DFT (r2SCAN) run on La8Ir5Pd in I-4 finished: n(Pd 4d) per atom summed over filled states = 9.3, barycentre of the filled part of the Pd 4d band referenced to the Fermi energy = -3.30 eV
DFT (r2SCAN) run on Sr2CrPt4Ge3 in P-4m2 finished: n(Ge 4p) per atom summed over filled states = 3.1, barycentre of the filled part of the Ge 4p band referenced to the Fermi energy = -3.65 eV
r2SCAN+U run on cesium rubidium plutonium fluoride (Cs₃Rb₂PuF₉) in P3̄m1 finished: n(Cs 5p) per atom summed over filled states = 5.9, occupied Cs 5p band centre relative to the VBM = -6.08 eV, n(Rb 4p) per atom summed over filled states = 6.0, occupied Rb 4p band centre relative to the VBM = -7.67 eV, n(Pu 6d) per atom summed over filled states = 1.2, occupied Pu 6d band centre relative to the VBM = -3.69 eV
DFT (r2SCAN) run on nickel indium silicide (Ni₄InSi) in Pmc2₁ finished: n(Si 3p) per atom summed over filled states = 3.0, barycentre of the filled part of the Si 3p band referenced to the Fermi energy = -4.72 eV